compound & symmetry & case & method & result & expt. \\
\hline
orthorhombic AgSi$_2$As$_3$ & No. 36 & gap: G0W0, wavelength: 365, period: 100, width: 30, height: 150 & Meep, on r²SCAN with the gap of G₀W₀@r²SCAN & wire-grid extinction ratio (ER) at λ = 365 nm 44.1 dB; WGP transmittance at 365 nm 60 % & - \\
orthorhombic LiMg$_5$B$_{10}$C$_2$ & No. 38 & spin-orbit: if heavy & r²SCAN with the coupling to phonons & γ (r2SCAN, with SOC correction if any) 9.20 mJ/(mol K²) & - \\
monoclinic AgP$_2$ & No. 14 & temperature: 300 & r²SCAN+rVV10 & lattice contribution to the thermal conductivity at 300 K, maximized over direction (Boltzmann equation, r2SCAN functional) 1.54 W/(m K); isotopically pure average lattice thermal conductivity at 300 K (r2SCAN, BTE) 1.14 W/(m K); four-phonon (4ph) share of scattering among the phonons responsible for heat transport at 300 K from the Peierls–Boltzmann equation in r2SCAN 15.0 %; thermal-conductivity-weighted median phonon mean free path at 300 K from r2SCAN BTE calculations 12.5 nm; r2SCAN phonon thermal conductivity in the a direction at 300 K from Boltzmann transport theory 0.79 W/(m K); lattice thermal conductivity along the b axis at 300 K (BTE, r2SCAN) 1.15 W/(m K) & - \\
trigonal GaPO$_3$ClF & No. 143 & - & r²SCAN+rVV10 & mass per unit volume 2.55 g cm⁻³; energy relative to competing phases 24 meV/atom; cohesive energy per atom 4.70 eV/atom & - \\
Sc3Au3Sb4 & I-43d & - & r2SCAN & mass per unit volume 9.01 g cm⁻³; energy relative to competing phases 47 meV/atom; cohesive energy per atom 3.94 eV/atom & - \\
orthorhombic Li$_3$TlF$_6$ & No. 33 & - & r²SCAN+rVV10 & energy relative to competing phases 30 meV/atom & - \\
cubic Ba$_2$CdTaO$_6$ & No. 225 & - & r²SCAN+rVV10 & mass per unit volume 7.59 g cm⁻³; energy relative to competing phases 79 meV/atom; cohesive energy per atom 5.85 eV/atom; Fermi-level density of states 0.41 per eV per atom & - \\
monoclinic Na$_2$ZnSnGe$_4$ & No. 9 & - & r2SCAN & V/N 22.2 A^3/atom & - \\
α-PbO2-type GeO$_2$(021) & - & - & PBEsol & E$_{vac}$ − E$_{VBM}$ 8.12 eV & - \\
orthorhombic Cd$_9$Ga$_4$Te$_{11}$ & No. 25 & - & HSE06 & calculated electronic band gap 0.60 eV & - \\
hexagonal InSiPSe & No. 186 & - & r²SCAN+rVV10 & formation energy from the elements -0.27 eV/atom & - \\
hcp Al & P63/mmc & (10-11) surface & r2SCAN & work function Φ 4.24 eV & Al (Fm-3m): work function 4.28 eV (clean metal electrode) \\
monoclinic Na$_2$GaAlSn$_4$(30$\bar{1}$) & No. 4 & - & r2SCAN & surface energy γ 0.60 J/m² & - \\
beta-V2N & P-31m & - & r2SCAN & formation energy from the elements -1.09 eV/atom & formation enthalpy -264.5 kJ/mol, or -0.9138 eV/atom (298 K) \\
Pd3SnO8 & Pm & - & HSE06 & calculated electronic band gap 1.80 eV & - \\
orthorhombic Cs₂SrCdBiAs & Pbam & - & r²SCAN+rVV10 & calculated electronic band gap 0.43 eV & - \\